First-principles data

According to r2SCAN with HSE06 band edges, an Al_Hf center in Hf3O3N2 (space group Cmcm) (Wyckoff position 4c at (0, 0.19, 0.25)) (remark: further charges may be stable) has an acceptor level (0/−) above Ev of 0.66 eV and an acceptor level (0/−) below Ec of 3.91 eV. At the r2SCAN with HSE06 band edges level, a Cl_O center in ordered Hf0.25Zr0.75O2 (space group I-42m) (8i site, fractional coordinates 0.25, 0.25, 0.85, growth regime where this defect forms most readily) shows a defect formation energy of the +1 charge state for EF at the valence band edge of -1.63 eV, a defect formation energy of the 0 charge state for EF at the valence band edge of 3.50 eV and a defect formation energy of the -1 charge state for EF at the valence band edge of 8.29 eV. At the r2SCAN with HSE06 band edges level, O on P's site in BeSnAsP (space group I212121) (remark: further charges may be stable) shows an emission FWHM at 300 K for electron capture in charge state +1 of 0.34 eV. According to r²SCAN, a (0 0 1) slab of Cs2RbFeC6N6 (space group P21/c) (N (out of CsN) termination above Cs (out of CsN) and C) has an atom-projected moment m of the Fe atoms closest to the surface of 0.87 μ_B. At the HSE06 level, a (1 0 0) slab of NbGaSr2O6 (space group I4/m) (2 O termination above Sr2GaNbO2, from the bulk band edges) shows an ionization potential (IP) of 7.54 eV. According to r²SCAN, Magnéli phase V5O9 (space group P-1) has a net magnetization of 0.50 μ_B/atom. At the r2SCAN+rVV10 with HSE06 band edges level, a Ba_Tl center in Tl2Rb3I5 (space group C2/m) (growth conditions giving the lowest defect formation energy) shows a defect formation enthalpy with the Fermi energy at midgap of 0.19 eV. According to r²SCAN, a neutral W vacancy in W2N (space group P63/mmc) (W-rich) has an E_form of 2.06 eV. At the r2SCAN+rVV10 with HSE06 band edges level, a Cu_Zn center in SnZnCuAgSe4 (space group I-4) (growth conditions giving the lowest defect formation energy) shows a defect formation enthalpy with the Fermi energy at midgap of 0.26 eV. According to r2SCAN+rVV10, a (0 2 1) slab of C12H10MgO5S (space group C2/c) (2 H termination above half a layer of H2O2 and C2HO) has a height of occupied surface states above the valence-band maximum (VBM) of 0.40 eV and a half the trace of the surface stress tensor (tensile positive) of 0.1 N/m. At the r2SCAN+rVV10 with HSE06 band edges level, a S_N center in Zn(NH3)CO3 (space group Pna21) (chemical potentials set by the host's decomposition products) shows a defect formation enthalpy with the Fermi energy at midgap of 2.83 eV. At the r2SCAN with HSE06 band edges level, a V_La center in hexagonal lanthanum(III) oxide (remark: further charges may be stable) shows a triple donor level (3+/2+) above Ev of 0.45 eV, a double donor level (2+/+) above Ev of 0.84 eV, a double donor level (2+/+) below Ec of 4.45 eV, a transition level (+/−) above Ev of 1.11 eV, a transition level (+/−) below Ec of 4.18 eV and a transition level (−/3−) above Ev of 1.36 eV. At the r2SCAN with HSE06 band edges level, a Ge_Zn center in Zn2Ge2AsP3 (space group C2) shows a double donor level (2+/+) above Ev of 1.01 eV, a double donor level (2+/+) below Ec of 0.79 eV, a donor level (+/0) above Ev of 1.21 eV, a donor level (+/0) below Ec of 0.58 eV, a transition level (0/2−) above Ev of 1.77 eV and a transition level (0/2−) below Ec of 0.03 eV. At the HSE06 level, a H_i center in SnZn2SiP4 (space group I-4) shows a transition level (+/−) above Ev of 1.33 eV and a transition level (+/−) below Ec of 0.62 eV. According to r2SCAN+rVV10 with HSE06 band edges, a H_i center in BeCd3Se4 (space group P-43m) (growth conditions giving the lowest defect formation energy) has a defect formation enthalpy with the Fermi energy at midgap of 1.62 eV. According to HSE06, a Si_Al center in Al2O3 (aluminium oxide) (space group Pbcn) has a transition level (+/−) above Ev of 6.52 eV and a transition level (+/−) below Ec of 0.97 eV. At the r2SCAN with HSE06 band edges level, Zn vacancy in Sr2ZnPdO5 (space group Cmc21) (in equilibrium with the phases into which the crystal would decompose) shows a defect formation energy of the +2 charge state for EF at the valence band edge of 1.45 eV, a defect formation energy of the +1 charge state for EF at the valence band edge of 1.77 eV, a defect formation energy of the 0 charge state for EF at the valence band edge of 2.59 eV, a defect formation energy of the -1 charge state for EF at the valence band edge of 3.50 eV and a defect formation energy of the -2 charge state for EF at the valence band edge of 5.25 eV. At the r2SCAN with HSE06 band edges level, Ca vacancy in Ca2Al2Hf2O9 (space group Pbcn) shows a zero-phonon transition energy for electron capture by the q = -1 defect of 4.90 eV, an E_rel (e⁻ capture at q = -1) of 1.35 eV, a mean energy of the phonons coupled to electron capture by a center of charge -1 of 61 meV, a lower limit of the Huang-Rhys parameter for electron capture at q = -1 of 22.1, a classical barrier for nonradiative electron capture in the -1 charge state of 2.34 eV and a luminescence band maximum for radiative capture of an electron by the defect with charge -1 of 3.55 eV. According to HSE06, a (1 1 0) slab of melilite-type ZnCa2Si2O7 (Ca termination above 2 O, from the bulk band edges) has a CBM depth below vacuum of 1.18 eV. According to r²SCAN, a (1 0 0) slab of half-Heusler AlLiSi (half a layer of LiAl termination above Si, from the bulk band edges) has a CBM depth below vacuum of 3.32 eV. At the r²SCAN level, a (0 0 1) slab of double perovskite PtMgLa2O6 (half a layer of La2O2 termination above 2 O, from the bulk band edges) shows a CBM depth below vacuum of 1.14 eV. According to r2SCAN+rVV10, a neutral Ba vacancy in Ba2MgP2 (space group Cmc21) (site 4a at 0 0.04 0, Ba-rich) has an unrelaxed E_form of 5.29 eV and a total magnetic moment change ΔM of 0.0 μ_B. At the r²SCAN level, a (1 0 -1) slab of sarabauite (CaSb10O10S6) (Sb termination above S, from the bulk band edges) shows a CBM depth below vacuum of 3.10 eV. At the r2SCAN with HSE06 band edges level, a Ni_Cu center in BiCuOSe (bismuth copper oxyselenide) (space group P4/nmm) (growth conditions giving the lowest defect formation energy) shows a defect formation energy of the +1 charge state for EF at the valence band edge of -0.14 eV, a defect formation energy of the 0 charge state for EF at the valence band edge of 0.74 eV and a defect formation energy of the -1 charge state for EF at the valence band edge of 1.82 eV. According to r²SCAN, a (1 1 0) slab of Au4Cr (space group I4/m) (Au termination above Au and Cr) has a surface relaxation Δz of the outer Au atoms (relative to the slab center, outward positive) of -0.16 Å. At the r²SCAN level, the (10-10) surface of YNi2Al3 (space group P6/mmm) (ending in 2 Al over Ni and, on the other side, ending in Ni over Y) shows a surface energy averaged over both terminations of 1.75 J/m2 and a directionally averaged mean tensile surface stress f of 1.1 N/m. At the r²SCAN level, TaInSr2O6 (space group C2/m) shows a distance between the nearest tantalum and oxygen atoms of 1.98 Å, a distance between the nearest indium and oxygen atoms of 2.15 Å and a distance between the nearest strontium and oxygen atoms of 2.50 Å. At the r²SCAN level, the (100) surface of Fe2NiSi (space group F-43m) (ending in half a plane of FeSi over FeNi) shows a surface relaxation Δz of the outer Fe atoms (relative to the slab center, outward positive) of -0.10 Å and a surface relaxation Δz of the outer Si atoms (relative to the slab center, outward positive) of -0.18 Å. According to r2SCAN with HSE06 band edges, a V_Bi center in Bi2Si3O9 (space group P63/m) (growth conditions giving the lowest defect formation energy) (remark: further charges may be stable) has a defect formation enthalpy with the Fermi energy at midgap of 3.44 eV. At the r2SCAN with HSE06 band edges level, a Ca_Na center in Na3As (sodium arsenide) (space group P63/mmc) (Wyckoff position 4f (1/3, 2/3, 0.58), most favorable growth conditions for the defect) (remark: further charges may be stable) shows a defect formation energy of the +1 charge state for EF at the valence band edge of -0.74 eV and a defect formation energy of the 0 charge state for EF at the valence band edge of -0.01 eV. At the r2SCAN with HSE06 band edges level, a V_Ti center in TiZr3Sr4O12 (space group P-1) shows a transition level (4+/3+) above Ev of 0.22 eV, a transition level (4+/3+) below Ec of 4.02 eV, a transition level (0/4−) above Ev of 1.57 eV and a transition level (0/4−) below Ec of 2.66 eV. At the r²SCAN level, a (1 0 0) slab of Cu4SrSbP2 (space group P4/mmm) (SrCu2Sb termination above Cu2P2) shows an electron work function of 3.07 eV.